amorphous multicomponent oxide with In, Ga and Zn cations in a mole ratio of 1:4:1, O atom (of a hydroxyl; neighbours Zn at 2.01 Å (which has 4 O), Ga at 2.01 Å (5 O); H at 0.966 Å; 0.97 Å from the defect) at interstitial H (charge +1; as a hydroxyl; nearest metals Ga at 2.4 Å, Ga at 2.4 Å, Zn at 2.4 Å, Ga at 2.8 Å and Zn at 3.1 Å)
functional: LAK on r2SCAN geometries
remark: such values missed their lab check; a learned potential made the glass
¹⁷O quadrupolar coupling constant C_Q: -6.37 MHz
ηQ: 0.74